transition-state theory on r²SCAN+rVV10 gives dicarbonyl(cyclopentadienyl)cobalt adsorbed on a full inhibitor layer of acetylacetone (enol) (bound by Hacac → C5H7O2* + ½ H2; 2.5 per nm²) on bare Ru(0001) (1.57 nm² cell, gas at 10 Pa) (remark: not checked against measurements; it binds more strongly between the inhibitors; rates may be too high at low temperature; with estimated vibrations) a log10(θ) at adsorption-desorption equilibrium for the intact molecule, 250 °C, reactions ignored of -6.8.
transition-state theory on r²SCAN+rVV10 predicts that MoCl5 adsorbed on a full inhibitor layer of acetylacetone (enol) (bound by Hacac → C5H7O2* + ½ H2; 2.4 per nm²), less one molecule per cell, on clean (111) facet of Pt (1.67 nm² cell, gas at 10 Pa) (remark: not checked against measurements; with estimated vibrations) has a log10(θ) at adsorption-desorption equilibrium for the intact molecule, 400 °C, reactions ignored of 0.0.
transition-state theory on r²SCAN+rVV10 predicts that bis(cyclopentadienyl)dihydridomolybdenum adsorbed on a full inhibitor layer of acetic acid (bound by AcOH → C2H3O2* + ½ H2; 7.4 per nm²) on clean (110) facet of W (1.48 nm² cell, gas at 10 Pa) (remark: not checked against measurements; with estimated vibrations) has a log10(θ) at adsorption-desorption equilibrium for the intact molecule, 250 °C, reactions ignored of -9.0.
transition-state theory on r²SCAN+rVV10 predicts that dichlorobis(cyclopentadienyl)hafnium adsorbed on a full inhibitor layer of acetic acid (bound by AcOH → C2H3O2* + ½ H2; 6.7 per nm²), less one molecule per cell, on bare Cu(111) (1.48 nm² cell, gas at 10 Pa) (remark: not checked against measurements; the inhibitors move aside, over an unknown barrier; with estimated vibrations) has a log10(θ) at adsorption-desorption equilibrium for the intact molecule, 250 °C, reactions ignored of -8.1.
transition-state theory on ωB97M-V//r²SCAN+rVV10 gives methanethiol adsorbed on amorphous SiO2 surface bearing 4.1 OH groups per nm² (1.45 nm² cell, gas at 10 Pa) (remark: not checked against measurements; one patch of a glass that a learned potential made; the slab has a lower form) a log10(θ) at adsorption-desorption equilibrium for the intact molecule, 250 °C, reactions ignored of -5.9.
transition-state theory on optB88-vdW//r²SCAN+rVV10 gives bis(acetylacetonato)dioxomolybdenum adsorbed on a full inhibitor layer of (dimethylamino)trimethylsilane (bound by SiMe3(NMe2) → SiC5H14N* + ½ H2; 2.0 per nm²) on clean (110) facet of Mo (1.54 nm² cell, gas at 10 Pa) (remark: not checked against measurements; the inhibitors move aside, over an unknown barrier; with estimated vibrations) a log10(θ) at adsorption-desorption equilibrium for the intact molecule, 250 °C, reactions ignored of 0.0.
transition-state theory on r²SCAN+rVV10 predicts that H2O adsorbed on a full inhibitor layer of aniline (bound by aniline + OH* → C6H6N* + H2O; 4.2 per nm²) on Cu2O(100) with 5.6 bridging OH/nm² (model of native copper oxide) (1.43 nm² cell, gas at 10 Pa) (remark: this method missed its lab check on layers' densities and losses) has a log10(θ) at adsorption-desorption equilibrium for the intact molecule, 250 °C, reactions ignored of -7.9.
transition-state theory on ωB97M-V//r²SCAN+rVV10 gives acetylacetone (enol) adsorbed on amorphous Si3N4 with 4.3 NH2 and 4.3 NH per 100 Å² of surface (1.16 nm² cell, gas at 10 Pa) (remark: not checked against measurements; one patch of a glass that a learned potential made; the slab has a lower form) a log10(θ) at adsorption-desorption equilibrium for the intact molecule, 250 °C, reactions ignored of -6.8.
transition-state theory on rev-vdW-DF2//r²SCAN+rVV10 predicts that dicarbonyl(cyclopentadienyl)(ethyl)ruthenium adsorbed on amorphous WO3 with 4.1 OH per nm² (a model of tungsten's native oxide) (1.46 nm² cell, gas at 10 Pa) (remark: not checked against measurements; one patch of a glass that a learned potential made) has a log10(θ) at adsorption-desorption equilibrium for the intact molecule, 250 °C, reactions ignored of -8.8.
transition-state theory on r²SCAN+rVV10 gives dicarbonyl(methylcyclopentadienyl)(nitrosyl)molybdenum adsorbed on a full inhibitor layer of acetylacetone (enol) (bound by Hacac + OH* → C5H7O2* + H2O; 3.6 per nm²) on amorphous Al2O3 surface bearing 7.2 OH groups per nm² (1.11 nm² cell, gas at 10 Pa) (remark: not checked against measurements; one patch of a glass that a learned potential made; the slab has a lower form; with estimated vibrations) a log10(θ) at adsorption-desorption equilibrium for the intact molecule, 250 °C, reactions ignored of -8.7.
transition-state theory on ωB97M-V//r²SCAN+rVV10 predicts that H2 adsorbed on a full inhibitor layer of butanal (bound by butanal + H* → C4H9O*; 3.0 per nm²) on hydroxylated m-ZrO2(-111), bridging OH coverage 4.5 nm⁻² (1.33 nm² cell, gas at 10 Pa) (remark: r2SCAN+rVV10 missed its lab check on layers' densities and losses; the reference surface relaxed to a lower form) has a log10(θ) at adsorption-desorption equilibrium for the intact molecule, 250 °C, reactions ignored of -7.8.
transition-state theory on HSE06-D3(BJ)//r²SCAN+rVV10 gives tetrakis(dimethylamido)hafnium adsorbed on a full inhibitor layer of ethanol (bound by EtOH + OH* → C2H5O* + H2O; 3.4 per nm²) on amorphous MoO3 with 4.1 OH per nm² (a model of molybdenum's native oxide) (1.46 nm² cell, gas at 10 Pa) (remark: not checked against measurements; one patch of a glass that a learned potential made; with estimated vibrations) a log10(θ) at adsorption-desorption equilibrium for the intact molecule, 250 °C, reactions ignored of -1.1.
transition-state theory on rev-vdW-DF2//r²SCAN+rVV10 gives (dimethylamino)trimethylsilane adsorbed on bare TiN(100) (1.16 nm² cell, gas at 10 Pa) (remark: not checked against measurements) a log10(θ) at adsorption-desorption equilibrium for the intact molecule, 250 °C, reactions ignored of -6.6.
transition-state theory on HSE06-D3(BJ)//r²SCAN+rVV10 gives HfCl4 adsorbed on a full inhibitor layer of butylphosphonic acid (bound by BuPO3H2 + OH* → PC4H10O3* + H2O; 4.7 per nm²), less one molecule per cell, on amorphous Ta2O5 with 4.7 OH per nm² (1.27 nm² cell, gas at 10 Pa) (remark: not checked against measurements; one patch of a glass that a learned potential made; the reference layer relaxed to a lower form; the slab has a lower form; with estimated vibrations) a log10(θ) at adsorption-desorption equilibrium for the intact molecule, 250 °C, reactions ignored of 0.0.
transition-state theory on r²SCAN+rVV10 predicts that tetrakis(tert-butoxo)hafnium adsorbed on a full inhibitor layer of trimethoxy(propyl)silane (bound by Si(nPr)(OMe)3 + H* → SiC5H13O2* + CH4O; 2.5 per nm²), less one molecule per cell, on amorphous HfO2 surface bearing 6.7 OH groups per nm² (1.19 nm² cell, gas at 10 Pa) (remark: not checked against measurements; crowded by its periodic images; one patch of a glass that a learned potential made; with estimated vibrations) has a log10(θ) at adsorption-desorption equilibrium for the intact molecule, 250 °C, reactions ignored of -6.8.
transition-state theory on r²SCAN+rVV10 predicts that tetraisopropoxohafnium adsorbed on (3 NH2 + 1 NH3) per 4 top Al atoms on AlN(0001) (1.00 nm² cell, gas at 10 Pa) (remark: not checked against measurements; crowded by its periodic images; the polar slab has an unscreened field) has a log10(θ) at adsorption-desorption equilibrium for the intact molecule, 250 °C, reactions ignored of -4.2.